With r²SCAN, we obtain for LaNi3PdGa (P2/m) an imaginary part of the dielectric constant due to interband transitions at 0.5 eV of 89, an imaginary part of the dielectric constant due to interband transitions at 0.75 eV of 59, an imaginary part of the dielectric constant due to interband transitions at 1 eV of 43, an imaginary part of the dielectric constant due to interband transitions at 1.25 eV of 37, an imaginary part of the dielectric constant due to interband transitions at 1.5 eV of 30 and an imaginary part of the dielectric constant due to interband transitions at 2 eV of 21.

With r²SCAN, we obtain for CoNiCu2 (R3m) a size of the Ni NMR quadrupolar coupling CQ of 0.420 MHz and a highest-frequency Ni NQR line of 0.210 MHz.